Task: estimate the r²SCAN+rVV10 result for Cu3ReCl2F6 (C2/m, #12).
Answer: Re spin moment magnitude (with SOC) 1.29 μ_B and total spin magnetic moment with spin-orbit coupling 1.94 μB per formula unit

Task: estimate the r²SCAN+rVV10 result for Rb2KCeCl8 (P-1).
Answer: formation enthalpy -2.11 eV atom⁻¹

Task: estimate the hybrid DFT (HSE06) result for KMoH2Cl8 (P-1, #2).
Answer: computed direct band gap 1.59 eV

Task: estimate the DFT (r2SCAN) result for La2Pt15Ag2 (R-3m).
Answer: imaginary dielectric function ε2 (interband only) at 0.5 eV 123, imaginary dielectric function ε2 (interband only) at 0.75 eV 64, imaginary dielectric function ε2 (interband only) at 1 eV 43, imaginary dielectric function ε2 (interband only) at 1.25 eV 37, imaginary dielectric function ε2 (interband only) at 1.5 eV 30 and imaginary dielectric function ε2 (interband only) at 2 eV 20